According to WC, a (100)-oriented surface of Hg2MgTe3 [I-4m2] (6.9 Å thick) has an electron affinity χ of 4.00 eV.
According to HSEsol, a sheet of Ge4H has an electron affinity χ of 4.13 eV.
According to HSE06@PBE, a two-dimensional crystal of ordered In0.25Ga0.75Se [Cm] (2 layers thick) (remark: doubtful) has an electron affinity χ of 3.78 eV.
At the rev-vdW-DF2 level, a two-dimensional crystal of ordered W0.5Mo0.5Se2 [Pmma] (2 layers thick) shows an electron affinity χ of 4.13 eV.
According to PBEsol, a (11-20)-oriented surface of AsGa3Sb2 [P3m1] (8.5 Å thick) has an electron affinity χ of 4.02 eV.
At the r2SCAN+rVV10 level, a (001)-oriented surface of diamond cubic Si [Fd-3m] (8.2-Å-thick slab passivated with hydrogen) shows an electron affinity χ of 3.62 eV.
At the PBEsol+D3(BJ) level, a two-dimensional crystal of InS [C2/m] (3 layers thick) shows an electron affinity χ of 3.98 eV.
At the r2SCAN+D4 level, a two-dimensional crystal of ordered Bi2S0.5Se2.5 [C2/m] (2 layers thick) shows an electron affinity χ of 5.04 eV.